First-principles data

Compound & Symmetry & System & Method & Remark & Result & lab value \\
\hline
antiperovskite Mn3AlN & Pm-3m & - & optB88-vdW & doubtful: it includes the strain energy of another functional's geometry & formation energy per atom -0.4 eV per atom & - \\
Cd5Se2Te3 & I-4m2 & at 3 GPa & DFT-PBEsol & - & effective mass of electrons 0.07 m_0 & - \\
YAgGe & P-62m & -2% uniaxial strain along [11-20] & PET-OMat-S (machine-learned potential) & - & volume per atom 21 Å³/atom & - \\
B2 CoAl & Pm-3m & +2.25% uniaxial strain along [001] & PW91 & - & D(E) averaged from about 0.2 eV below to about 0.2 eV above E_F 0.429 states/eV per atom & - \\
rock-salt yttrium monoantimonide & - & - & TPSS & - & D(E) averaged from about 0.2 eV below to about 0.2 eV above E_F 0.141 states/eV per atom & - \\
InGaNSb & Pmm2 & - & DFT-PBEsol & - & D(E) averaged from about 0.2 eV below to about 0.2 eV above E_F 0.292 states/eV per atom; average v_F 7.412 10⁵ m/s & - \\
Mg2InVO6 & Cc & - & r2SCAN+rVV10 & - & calculated minimum direct band gap 2.421 eV & - \\
In3GaAl2N6 & P3m1 & +1.5% biaxial strain in the (10-10) plane & HSE06@PBE & - & calculated energy band gap 1.1 eV & - \\
Pb2SnTiO6 & Fm-3m & -2.25% biaxial strain in the (001) plane & r2SCAN+SOC & - & hole effective mass (harmonic mean over directions) 0.485 m_0; strain energy E_s 14.28 meV/atom; mean in-plane normal stress in the tension-positive convention -8.268 GPa & - \\
CoAgSi2 & Pmn21 & - & DFT-PBEsol & - & volume per atom 14 Å³/atom & - \\
Li4CuAsF3 & P6/mmm & +1.2% shear strain between [0001] and [11-20] & DFT-PBEsol & - & average nearest-neighbor distance ⟨d_NN⟩ 1.985 Å; shortest center-to-vertex distance in the Li coordination polyhedron 1.848 Å; first-shell Li bond distance (max.) 1.856 Å & - \\
bcc elemental antimony & - & - & r2SCAN+SOC & - & calculated energy band gap 0.0 eV & Sb (amorphous): band gap 0.1 eV \\
Sc2Hf3C4P & R3m & - & PET-MAD-S 1.6 (machine-learned potential) & - & formation energy per atom -1.0 eV per atom & - \\
YAgMg & P-62m & - & DFT-r2SCAN & - & incompressibility 53 GPa & - \\
Si5C4Ge & I-4 & +0.5% biaxial strain in the (001) plane & rev-vdW-DF2 & - & strain energy E_s 0.633 meV/atom; mean in-plane normal stress in the tension-positive convention 1.653 GPa & - \\
In2GaAlO4 & P-3m1 & - & PBE0 & - & calculated energy band gap 0.0 eV & - \\